{"formula": "amorphous InGaZnO4 of low density (4.75 g/cm³)", "case": "O atom (bonded to 1 In, 1 Ga and 1 Zn; 3.03 Å from the defect) at an O vacancy (charge 0; the missing O was bonded to 1 In and 2 Ga; nearest metals Ga at 1.5 Å, In at 1.9 Å, Ga at 2.7 Å, Zn at 3.2 Å and Zn at 3.3 Å)", "xc": "r2SCAN meta-GGA", "remark": "such values missed their lab check; a learned potential made the glass", "quadrupole coupling C_Q of ¹⁷O [MHz]": 5.26, "field-gradient asymmetry η": 0.09}